amorphous InGaZnO4 of low density (5.53 g/cm³), Ga atom (bonded to 4 O; 3.83 Å from the defect) at interstitial H (charge +1; as a hydroxyl; nearest metals In at 2.5 Å, Zn at 2.6 Å, Zn at 2.8 Å, Ga at 2.9 Å and Zn at 3.2 Å) by r2SCAN (remark: such values missed their lab check; a learned potential made the glass) => ⁷¹Ga QCC (C_Q) -4.9 MHz, asymmetry ηQ of the quadrupole coupling tensor 0.30
dissociation of gas-phase C2H3⁺ into C2H2⁺ and H, parent molecule: vinyl radical by ωB97M-V//ωB97X-D3(BJ) (remark: not checked against measurements) => dissociation energy (T = 0 K) 4.24 eV
(001)-oriented SrRuO3/P4mm-BaTiO3/SrRuO3 heterostructure with SrO-terminated electrodes under short-circuit boundary conditions, 17 cation layers, TiO2-terminated, -0.6% biaxial strain, cubic perovskite SrRuO3 strained to match the film, abrupt interfaces, single domain by PBEsol with a finer k-mesh on r2SCAN+rVV10 geometries (remark: the same calculation in r2SCAN+rVV10 missed its lab check; sensitive to spin; a band edge may be pinned at the Fermi level; includes any change in the interface's bonding) => electron barrier with polarization pointing away from the electrode minus that with it pointing toward the electrode 0.80 eV
Ge substituting for W in free-standing monolayer 2H-WS2 by rev-vdW-DF2 (remark: not checked against measurements) => formation energy when neutral (from diamond-structure Ge and bcc W) 5.16 eV
a-SiO2 (4.1 OH/nm²), FC6H4NH2 adsorbed, 1.45 nm² periodic slab, gas held at 10 Pa by transition-state theory on optB88-vdW//r2SCAN+rVV10 (remark: not checked against measurements; one patch of a glass that a learned potential made; the slab has a lower form) => log10 of the equilibrium fractional coverage of the molecular (non-dissociated) precursor state at 250 °C, ignoring its reactions -2.0
a-Ta2O5 (4.7 OH/nm²), reaction O-H* + SiMe3(NMe2) → O-SiMe3* + HNMe2 (SiMe3(NMe2) = (dimethylamino)trimethylsilane), 1.27 nm² periodic slab, gas held at 10 Pa by transition-state theory on HSE06-D3(BJ)//r2SCAN+rVV10 (remark: not checked against measurements; one patch of a glass that a learned potential made; the slab has a lower form; with estimated vibrations) => Ea for desorption of the gaseous product (Arrhenius, 250 °C) 0.35 eV, log10 k in s⁻¹ for the product desorption step at 250 °C 11.8
CH3CH2C(O)CHCCHC(a) → CH3CHC(O)CHCCHC(a) + H(a) on the Ru(0001) facet by optB88-vdW//rev-vdW-DF2 (remark: the same calculation in rev-vdW-DF2 missed its lab check) => barrier height from the adsorbed reactant to the transition state 0.48 eV
the gas-phase reaction NbF4(NH2) → NbF4 + NH2 by PBE0-D3(BJ) => Nb-N bond length to the leaving ligand in the reactant 1.936 angstrom, cumulative Wiberg-Mayer bond order of the leaving ligand to the remaining fragment 1.14, inverse compliance constant of the breaking bond 405 N/m, atoms-in-molecules (AIM) charge on the leaving ligand in the reactant -0.41 e, unrelaxed electronic dissociation energy 405 kJ mol⁻¹
bare Si(001)-2×1, gain peak (mostly the As-H stretch of AsH2 bonded to Si) in the infrared difference spectrum (after less before, reacting groups only, field normal to the surface, 20 cm-1 line width) of the step AsH3(g) → AsH2* + H* (at neighbouring atoms of two dimers in one row (bare Si and bare Ge)), slab model with a cell area of 2.4 nm² by r2SCAN+rVV10 (remark: the product may have lower forms) => harmonic frequency ω 2154 cm-1
gaseous YOCl, name: chlorooxoyttrium by ωB97M-V without VV10//ωB97X-D3(BJ) => dipole moment μ 7.41 D
SiC (space group P63mc), Te on Si's site at the quadruple Shockley stacking fault (4,4) on (0001), 4H polytype, Zhdanov numbers counted towards the Si face, charge 0, relative to its hexagonal site in the bulk by HSE06 on r2SCAN geometries (VASP) (remark: not checked against measurements) => site energy E_site in hexagonal (ABA) stacking at a distance of 0.9 Å from the central plane of the fault in the anion-face direction -0.133 eV, relative energy of the site with local cubic stacking 1.6 Å from the fault midplane on the cation-face side -0.131 eV, relative energy of the site with local cubic stacking 4.1 Å from the fault midplane on the cation-face side -0.294 eV
baddeleyite-type HfO2, manganese incorporated on the hafnium sublattice (Mn_Hf), charge +2, spin 5/2, about C1 symmetry, nucleus: O with 3 Hf at 2.14 to 2.20 Å, 2.92 Å from the atom with the most spin by PBEsol on HSE06 geometries => a_iso(¹⁷O) -5.17 MHz, ¹⁷O anisotropic HFCC A_aniso (A∥ = A_iso + 2A_aniso) -17.1 MHz, ¹⁷O CQ -7.78 MHz, atomic spin population (Voronoi partitioning) 0.550 electrons
freestanding Hf0.5Zr0.5O2 membrane with (112) faces and 8 cation layers, derived from the tetragonal P42/nmc polymorph, indexing cell: 3.6 × 3.6 × 5.2 Å, cation order: alternating Hf/Zr planes, biaxial strain: +3%, adsorbates: none by one-shot HSE06 on r2SCAN+rVV10 orbitals and geometries (remark: not checked against measurements; it may have no barrier to the lower form; only metastable; the k-mesh can miss a band edge) => electron affinity from the bulk CBM, averaged over both surfaces 1.90 eV
amorphous indium-zinc oxide (1:1 In:Zn), O atom (bonded to 2 In and 2 Zn at 2.04 to 2.12 Å), defect-free, melt-quenched sample 1 by r2SCAN (remark: such values missed their lab check; a learned potential made the glass) => oxygen-17 quadrupolar coupling C_Q -1.96 MHz, asymmetry ηQ of the quadrupole coupling tensor 0.72
gas-phase dissociative electron attachment e⁻ + Rh(EtCp)(C2H4) → Rh(EtCp)⁻ + C2H4 by B2GP-PLYP-D3(BJ)//ωB97X-D3(BJ) (remark: not checked against measurements) => thermochemical threshold at 0 K 1.64 eV
amorphous indium-gallium oxide (2:1 In:Ga), metal atom (of those within 4 Å) whose 1s level changes most at interstitial H (charge +1) by HSE06 ΔSCF on r2SCAN geometries (remark: not checked against measurements; a learned potential made the glass; some sites include a lasting rearrangement of the glass) => site-to-site variation (1σ) in the In 3d core-level shift across the 6 sites where the atom in question is In 0.25 eV